Simulation summary

Compound, Space group, Method, Result
Dy5Ge3B, P63/mcm, DFT (r2SCAN), mean Bader charge (Dy) 1.46 e; mean Bader charge (Ge) -1.87 e; mean Bader charge (B) -1.69 e
Ta2NbMo3, P4/mmm, DFT (r2SCAN), mean Bader charge (Ta) 0.56 e; mean Bader charge (Nb) 0.58 e; mean Bader charge (Mo) -0.56 e
tin(II) chloride fluoride, "Pnma, no. 62", r²SCAN+rVV10, mean Bader charge (Sn) 1.49 e; mean Bader charge (Cl) -0.68 e; mean Bader charge (F) -0.81 e
ScTi₅Ga₆, "C2/m, no. 12", DFT (r2SCAN), mean Bader charge (Sc) 1.30 e; mean Bader charge (Ti) 0.96 e; mean Bader charge (Ga) -1.02 e
Sc3MgC, C2/m, DFT (r2SCAN), mean Bader charge (Sc) 1.09 e; mean Bader charge (Mg) -0.80 e; mean Bader charge (C) -2.48 e
Y2InPb3, Cmmm, DFT (r2SCAN), mean Bader charge (Y) 1.51 e; mean Bader charge (In) -0.39 e; mean Bader charge (Pb) -0.88 e
Cd2ZnTe3, Cc, r²SCAN+rVV10, mean Bader charge (Cd) 0.60 e; mean Bader charge (Zn) 0.61 e; mean Bader charge (Te) -0.60 e
RbK₃ZnSb₂, "P6₃/mmc, no. 194", r²SCAN+rVV10, mean Bader charge (Rb) 0.74 e; mean Bader charge (K) 0.75 e; mean Bader charge (Zn) -0.11 e; mean Bader charge (Sb) -1.43 e